compound	space group	case	method	remark	result
KLi2AuO2	Imm2	-	vdW-DF-C09	doubtful: it relaxed to a cell whose proportions differ from the given one's by over 8%	calculated energy band gap 0.15 eV
WMoSe2Te2	P3m1	-2.4% uniaxial strain along [1-100]	PBE+D3(BJ)	-	unit-cell parameter a 3.330 Å; c-axis length 13.31 Å; mass density 8.875 g cm⁻³; nearest-neighbor distance averaged over all atoms 2.582 Å; min. Te–1NN distance 2.693 Å; longest Te bond length in the first coordination shell 2.717 Å